Simulation summary

PBEsol+DMFT predicts that V6NO [R-3] has a largest persistent d-electron local moment in the paramagnet of 0.233 Bohr magnetons, a largest equal-time local magnetic moment of any d shell of 1.883 Bohr magnetons and a quasiparticle mass enhancement 1/Z of 1.368.
PBEsol+DMFT gives MgTaRh2 [Fm-3m] a largest persistent d-electron local moment in the paramagnet of 0.080 Bohr magnetons, a largest equal-time local magnetic moment of any d shell of 1.170 Bohr magnetons and a quasiparticle mass enhancement 1/Z of 1.077.
PBEsol+DMFT predicts that MoSe2 [P-6m2] (under 1.5 GPa pressure) has a largest persistent d-electron local moment in the paramagnet of 0.073 Bohr magnetons and a largest equal-time local magnetic moment of any d shell of 1.746 Bohr magnetons.
PBEsol+DMFT gives VTl2F4 [I4/mmm] (under biaxial strain of -3% in the (110) plane) a largest persistent d-electron local moment in the paramagnet of 2.956 Bohr magnetons and a largest equal-time local magnetic moment of any d shell of 2.997 Bohr magnetons.
PBEsol+DMFT predicts that Ca2RuPdZn [Imm2] has a largest persistent d-electron local moment in the paramagnet of 0.236 Bohr magnetons, a largest equal-time local magnetic moment of any d shell of 1.301 Bohr magnetons and a quasiparticle mass enhancement 1/Z of 1.257.
PBEsol+DMFT predicts that PdSnBiSb [Pm] has a largest persistent d-electron local moment in the paramagnet of 0.019 Bohr magnetons, a largest equal-time local magnetic moment of any d shell of 0.698 Bohr magnetons and a quasiparticle mass enhancement 1/Z of 1.011.
PBEsol+DMFT predicts that Ni7Pt2 [P-31m] has a largest persistent d-electron local moment in the paramagnet of 0.372 Bohr magnetons, a largest equal-time local magnetic moment of any d shell of 1.044 Bohr magnetons and a quasiparticle mass enhancement 1/Z of 2.202.
PBEsol+DMFT gives Co2Ge [Pnma] (+1.6% uniaxial strain along [010]) a largest persistent d-electron local moment in the paramagnet of 0.363 Bohr magnetons, a largest equal-time local magnetic moment of any d shell of 1.441 Bohr magnetons and a quasiparticle mass enhancement 1/Z of 1.671.
PBEsol+DMFT predicts that Ti2RuRhCo2Al2 [P-4m2] has a largest persistent d-electron local moment in the paramagnet of 0.311 Bohr magnetons, a largest equal-time local magnetic moment of any d shell of 1.549 Bohr magnetons and a quasiparticle mass enhancement 1/Z of 1.431.
PBEsol+DMFT gives Cr6WSi [Pm-3] a largest persistent d-electron local moment in the paramagnet of 0.207 Bohr magnetons, a largest equal-time local magnetic moment of any d shell of 1.950 Bohr magnetons and a quasiparticle mass enhancement 1/Z of 1.251.
PBEsol+DMFT gives V4O5 [I4/m] a largest persistent d-electron local moment in the paramagnet of 2.208 Bohr magnetons and a largest equal-time local magnetic moment of any d shell of 2.466 Bohr magnetons.
PBEsol+DMFT predicts that Cr2B [I4/mcm] has a largest persistent d-electron local moment in the paramagnet of 0.204 Bohr magnetons, a largest equal-time local magnetic moment of any d shell of 1.911 Bohr magnetons and a quasiparticle mass enhancement 1/Z of 1.249.
PBEsol+DMFT predicts that Zr3TiO8 [P-43m] has a largest persistent d-electron local moment in the paramagnet of 0.000 Bohr magnetons and a largest equal-time local magnetic moment of any d shell of 1.180 Bohr magnetons.
PBEsol+DMFT gives Al5CoPd3Pt [Pmm2] a largest persistent d-electron local moment in the paramagnet of 0.375 Bohr magnetons, a largest equal-time local magnetic moment of any d shell of 1.337 Bohr magnetons and a quasiparticle mass enhancement 1/Z of 1.339.
PBEsol+DMFT predicts that LaRuMnSi2 [I-4m2] has a largest persistent d-electron local moment in the paramagnet of 2.482 Bohr magnetons and a largest equal-time local magnetic moment of any d shell of 2.918 Bohr magnetons.
PBEsol+DMFT gives FeIrPt6 [I4/mmm] (+2% biaxial strain in (001), no Poisson relaxation) a largest persistent d-electron local moment in the paramagnet of 2.884 Bohr magnetons and a largest equal-time local magnetic moment of any d shell of 3.040 Bohr magnetons.